Simulation summary

With r2SCAN, we obtain for a C–Cu defect pair (C_Si–Cuᵢ) in α-quartz SiO₂ (charge +1, C2 symmetry, local vibrational mode: the 3rd highest of 4, in a phonon gap) (remark: the structure may be metastable in r2SCAN) a squared amplitude of the normalised mass-weighted eigenvector on one O atom at a distance of 1.43 Å from the defect C of 0.18, a squared amplitude of the normalised mass-weighted eigenvector on one O atom at a distance of 1.44 Å from the defect C of 0.18, a proportion of the vibrational mode's kinetic energy localised on the carbon of the defect of 0.14, a kinetic energy distribution (KED) fraction for the more strongly contributing of 2 O atoms located 1.36 Å from the defect C of 0.14 and a KE(O)/KE(mode) for O at 1.36 Å from defect C (lower ratio of 2 such atoms) of 0.13.